Crystal; Symmetry; Functional; Result
Sr2ZnSn3; P6_3/mmc, hexagonal; r2SCAN; calculated band gap with spin-orbit coupling 0.00 eV
BaPd2GeSb; P4/nmm, tetragonal; r2SCAN; "absorption of a small sphere in water (400 to 700 nm) 33 μm²/μm³; absorption of a small sphere in water (700 to 1350 nm) 6.3 μm²/μm³"